formula; case; theory; result
vapor-phase ligand metathesis of TiF4 with Si2H6 giving TiHF3 and SiH3SiH2F; -; ωB97X-D3(BJ); "length of the newly formed Ti–H bond in the first product 1.67 Å; Mayer bond order of the first product's new titanium–hydrogen bond 0.97; Hirshfeld charge of Ti in the first product 0.75 e; length of the newly formed Si–F bond in the second product 1.61 Å; Mayer bond order of the new Si-F bond in the second product 1.06; q_Hirshfeld(Si) at the reaction site in the second product 0.33 e"
gaseous TiH(NHMe)3⁻; doublet, anion of: hydridotris(methylamido)titanium; ωB97X-D3(BJ); "distance from central Ti to ligand H 1.841 Å; shortest distance from the central titanium atom to a ligand nitrogen atom 1.974 Å; maximum centre-to-ligand Ti–N distance 1.989 Å; θ_min(H–Ti–N) 108 degrees; widest H–Ti–N angle 112 degrees; smallest N–Ti–N bond angle 107 degrees"
vapor-phase ligand metathesis of TiCl4 with Si2H6 giving TiHCl3 and SiH3SiH2Cl; -; ωB97X-D3(BJ); "length of the newly formed Ti–H bond in the first product 1.65 Å; Mayer bond order of the first product's new titanium–hydrogen bond 0.97; Hirshfeld charge of Ti in the first product 0.44 e; length of the newly formed Si–Cl bond in the second product 2.06 Å; Mayer bond order of the new Si-Cl bond in the second product 1.11; q_Hirshfeld(Si) at the reaction site in the second product 0.25 e"
gaseous TiH2Cl⁻; triplet, anion of: chlorodihydridotitanium; ωB97X-D3(BJ); "distance from central Ti to ligand H 1.849 Å; Ti–Cl separation 2.371 Å; angle subtended at Ti by Cl and H 125 degrees; H–Ti–H angle 110 degrees"
gaseous TiH⁻; triplet, anion of: titanium monohydride; ωB97X-D3(BJ); Ti–H separation 1.869 Å
gaseous TiH2F; name: fluorodihydridotitanium; ωB97X-D3(BJ); "distance from central Ti to ligand H 1.734 Å; Ti–F separation 1.771 Å; angle subtended at Ti by F and H 121 degrees; H–Ti–H angle 117 degrees"
gaseous TiHF2⁺; singlet, cation of: difluorohydridotitanium; ωB97X-D3(BJ); "Ti–H separation 1.629 Å; distance from central Ti to ligand F 1.688 Å; F–Ti–F angle 113 degrees; angle subtended at Ti by F and H 103 degrees"